## clean Cu(111) compared with amorphous SiO2 with an OH density of 4.1 nm⁻², initial uptake of (diisopropylamino)silane after the inhibitor butanethiol (100 Pa; a full layer wherever it stays), P_prec = 10 Pa
transition-state theory on rev-vdW-DF2//r²SCAN+rVV10 (no better than guessing on published processes) results
remark: this method missed its lab check on sticking probabilities; first steps on ideal surfaces, not a film's selectivity; one patch of a glass that a learned potential made; the reference surface relaxed to a lower form; the slab has a lower form; this approach missed its lab check on selectivity; uptake on Cu(111) is rough
decadic logarithm of the uptake rate ratio r(Cu(111))/r(SiO2) at 150 °C: -42.2
decadic logarithm of the uptake rate ratio r(Cu(111))/r(SiO2) at 250 °C: -34.3